Computed values

orthorhombic VNbSc2O8 (space group Amm2)
functional: WC
remark: doubtful
electron effective mass: 1.30 m_e

tetragonal Al2LiSc2 (space group P4/mbm)
functional: PET-OMAD-S (machine-learned potential)
volume: 20 Å³/atom

fluorite-type Sn2Pt (space group Fm-3m), Zn atom occupying a Pt lattice site, 1 out of 8
functional: PBEsol
remark: doubtful
density of states within about 0.4 eV of the Fermi level: 0.406 states/eV per atom

hexagonal AlLa3BeS7 (space group P63), P atom occupying a S lattice site (site 1 of 3), 1 out of 28
functional: r2SCAN
substitution energy: 3.5 eV

CoFe (space group Pm-3m)
functional: TM
density of states within about 0.2 eV of the Fermi level: 0.687 states/eV per atom
mean Fermi velocity: 3.807 10⁵ m/s
spin polarisation near the Fermi level: -58.13 %
largest spin moment on one atom: 2.776 μB
experimental value: ordered moment 3 μB (B2, for Fe, ordered alloy, approximate value, polarised neutron diffraction)

CsGaP (space group Immm), Si substituting for P, 1 in 10
functional: r2SCAN
density of states within about 0.4 eV of the Fermi level: 0.236 states/eV per atom

hexagonal HCoOCl(11-20) (space group P63mc), t_film = 6.6 Å
functional: HSE06
theoretical band gap: 4.3 eV

Rh2Au3Zn4 (space group P-3m1), (11-20) surface, 8.6 Å film
functional: vdW-DF3-opt1
work function: 5.0 eV